Calculated properties

According to r2SCAN, BaSi8 in R-3m has a net magnetic moment of 0.00 μB per atom.
According to r2SCAN, Zr3Tc2OsSn3 in P-62m has a net magnetic moment of 0.00 μB per atom.
At the rev-vdW-DF2 level, Li2MgCdSb2 in I-42d shows a net magnetic moment of 0.00 μB per atom.
According to r2SCAN, L12 ZrIr3 in Pm-3m has a net magnetic moment of 0.00 μB per atom.
At the r2SCAN level, NaIrSn4 in I4/mcm shows a net magnetic moment of 0.00 μB per atom.
At the r2SCAN level, Lu5YCu4 in P4/mmm (remark: the magnetic order is undecided) shows a net magnetic moment of 0.00 μB per atom.
According to r2SCAN, Rb3TaO4 in C2 has a net magnetic moment of 0.00 μB per atom.
According to r²SCAN+rVV10, Na2SiO3 in Cc has a net magnetic moment of 0.00 μB per atom.
According to r2SCAN, Mg2IrH7 in Fm-3m has a net magnetic moment of 0.00 μB per atom.
According to r²SCAN+U, ZnCrMoO4 in Imma has a net magnetic moment of 0.00 μB per atom.
At the r²SCAN+rVV10 level, TlBH4 in F-43m shows a net magnetic moment of 0.00 μB per atom.
According to r²SCAN+rVV10, MgWO4 in C2/m has a net magnetic moment of 0.00 μB per atom.
According to PBEsol, Nb2In7C in P-3m1 has a net magnetic moment of 0.00 μB per atom.
According to r2SCAN, BaBeCl4 in I41/a has a net magnetic moment of 0.00 μB per atom.
According to r2SCAN, AuSn3Sb6 in R-3m has a net magnetic moment of 0.00 μB per atom.
At the r2SCAN level, Li3NiNCl in Imm2 shows a net magnetic moment of 0.01 μB per atom.
According to PBEsol, HfVP in I4/mmm has a net magnetic moment of 0.00 μB per atom.
According to r2SCAN, ScOF in P21/m has a net magnetic moment of 0.00 μB per atom.
According to r²SCAN+rVV10, Ra2SrI6 in P-3m1 has a net magnetic moment of 0.00 μB per atom.
At the r2SCAN level, Rb2Po2O5 in P21/c shows a net magnetic moment of 0.00 μB per atom.
According to r²SCAN+rVV10, BaBi in P4/mmm has a net magnetic moment of 0.00 μB per atom.
According to r2SCAN, Ag3AsBr6 in R-3 has a net magnetic moment of 0.00 μB per atom.
At the PBE level, WFeP in Pnma shows a net magnetic moment of 0.00 μB per atom.
According to r²SCAN+rVV10, BiPtBr in P4/nmm has a net magnetic moment of 0.00 μB per atom.